Calculated properties

r2SCAN+rVV10 gives K₂TaBr₆ (space group P2₁/c, no. 14) an average QTAIM atomic volume of K of 21.7 Å^3, an average QTAIM atomic volume of Ta of 13.5 Å^3 and an average QTAIM atomic volume of Br of 37.2 Å^3.
r2SCAN meta-GGA predicts that Ag5SF4 (space group I4/m) has an average QTAIM atomic volume of Ag of 17.2 Å^3, an average QTAIM atomic volume of S of 18.3 Å^3 and an average QTAIM atomic volume of F of 11.8 Å^3.
r2SCAN meta-GGA gives BaSrZn₂ (space group P4/mmm, no. 123) an average QTAIM atomic volume of Ba of 30.3 Å^3, an average QTAIM atomic volume of Sr of 23.0 Å^3 and an average QTAIM atomic volume of Zn of 36.5 Å^3.
r2SCAN+U+rVV10 gives BaFe₂Cl₈ (space group C2/c, no. 15) an average QTAIM atomic volume of Ba of 26.2 Å^3, an average QTAIM atomic volume of Fe of 11.2 Å^3 and an average QTAIM atomic volume of Cl of 33.9 Å^3.
r2SCAN meta-GGA predicts that MnGe (space group P2₁3, no. 198) has an average QTAIM atomic volume of Mn of 11.8 Å^3 and an average QTAIM atomic volume of Ge of 16.8 Å^3.
r2SCAN meta-GGA gives BaIrIn₅ (space group P4/mmm, no. 123) an average QTAIM atomic volume of Ba of 25.1 Å^3, an average QTAIM atomic volume of Ir of 26.2 Å^3 and an average QTAIM atomic volume of In of 26.0 Å^3.
r2SCAN meta-GGA gives Sc₃CoGa₃ (space group C2/m, no. 12) an average QTAIM atomic volume of Sc of 12.3 Å^3, an average QTAIM atomic volume of Co of 17.9 Å^3 and an average QTAIM atomic volume of Ga of 24.3 Å^3.
r2SCAN meta-GGA gives Ti5MoGa2 (space group P-4m2) an average QTAIM atomic volume of Ti of 12.7 Å^3, an average QTAIM atomic volume of Mo of 21.9 Å^3 and an average QTAIM atomic volume of Ga of 21.0 Å^3.
r2SCAN meta-GGA predicts that Ra₃Bi₂O₆ (space group I4/mmm, no. 139) has an average QTAIM atomic volume of Ra of 29.0 Å^3, an average QTAIM atomic volume of Bi of 19.4 Å^3 and an average QTAIM atomic volume of O of 16.3 Å^3.
r2SCAN meta-GGA predicts that MnIr₅Al₆ (space group Cmmm, no. 65) has an average QTAIM atomic volume of Mn of 14.5 Å^3, an average QTAIM atomic volume of Ir of 23.7 Å^3 and an average QTAIM atomic volume of Al of 4.3 Å^3.
r2SCAN+rVV10 gives Rb2CdThSe4 (space group P2/m) an average QTAIM atomic volume of Rb of 28.4 Å^3, an average QTAIM atomic volume of Cd of 19.3 Å^3, an average QTAIM atomic volume of Th of 22.1 Å^3 and an average QTAIM atomic volume of Se of 37.3 Å^3.
r2SCAN+rVV10 gives Rb₂SrGeBr₆ (space group P2₁/c, no. 14) an average QTAIM atomic volume of Rb of 29.0 Å^3, an average QTAIM atomic volume of Sr of 19.2 Å^3, an average QTAIM atomic volume of Ge of 17.5 Å^3 and an average QTAIM atomic volume of Br of 41.8 Å^3.
r2SCAN+U+rVV10 predicts that Cs₃TlMn₂I₈ (space group P3̄m1, no. 164) has an average QTAIM atomic volume of Cs of 44.9 Å^3, an average QTAIM atomic volume of Tl of 30.7 Å^3, an average QTAIM atomic volume of Mn of 16.3 Å^3 and an average QTAIM atomic volume of I of 58.3 Å^3.
r2SCAN+rVV10 gives Tl3CeBi2S6 (space group C2/m) an average QTAIM atomic volume of Tl of 30.0 Å^3, an average QTAIM atomic volume of Ce of 20.5 Å^3, an average QTAIM atomic volume of Bi of 22.1 Å^3 and an average QTAIM atomic volume of S of 28.6 Å^3.
r2SCAN meta-GGA gives Ta₅W (space group C2/m, no. 12) an average QTAIM atomic volume of Ta of 17.2 Å^3 and an average QTAIM atomic volume of W of 19.8 Å^3.
r2SCAN meta-GGA gives Zr₅Pt (space group P4/mmm, no. 123) an average QTAIM atomic volume of Zr of 20.7 Å^3 and an average QTAIM atomic volume of Pt of 25.1 Å^3.
r2SCAN meta-GGA predicts that Sc₅Au₄Zn (space group P4/mmm, no. 123) has an average QTAIM atomic volume of Sc of 11.2 Å^3, an average QTAIM atomic volume of Au of 28.0 Å^3 and an average QTAIM atomic volume of Zn of 23.7 Å^3.
r2SCAN meta-GGA gives cubic HfP₂O₇ (space group Pa3̄, no. 205) an average QTAIM atomic volume of Hf of 9.8 Å^3, an average QTAIM atomic volume of P of 2.7 Å^3 and an average QTAIM atomic volume of O of 17.6 Å^3.
r2SCAN meta-GGA predicts that AmOBr (space group P4/nmm, no. 129) has an average QTAIM atomic volume of Am of 19.0 Å^3, an average QTAIM atomic volume of O of 11.8 Å^3 and an average QTAIM atomic volume of Br of 34.9 Å^3.
r2SCAN meta-GGA predicts that NiHg4 (space group Im-3m) has an average QTAIM atomic volume of Ni of 12.3 Å^3 and an average QTAIM atomic volume of Hg of 24.9 Å^3.
r2SCAN meta-GGA gives Cu₄Se₃ (space group Fd3̄m, no. 227) an average QTAIM atomic volume of Cu of 14.5 Å^3 and an average QTAIM atomic volume of Se of 24.4 Å^3.
r2SCAN+U gives brannerite-type CoV₂O₆ an average QTAIM atomic volume of Co of 9.4 Å^3, an average QTAIM atomic volume of V of 6.7 Å^3 and an average QTAIM atomic volume of O of 12.9 Å^3.
r2SCAN+U gives Bi₂Cu(SeO₃)₄ (space group P2₁/c, no. 14) an average QTAIM atomic volume of Bi of 17.2 Å^3, an average QTAIM atomic volume of Cu of 13.1 Å^3, an average QTAIM atomic volume of Se of 17.9 Å^3 and an average QTAIM atomic volume of O of 14.5 Å^3.
r2SCAN meta-GGA gives Gd₃NiSi₂ (space group Pnma, no. 62) an average QTAIM atomic volume of Gd of 19.9 Å^3, an average QTAIM atomic volume of Ni of 18.0 Å^3 and an average QTAIM atomic volume of Si of 28.4 Å^3.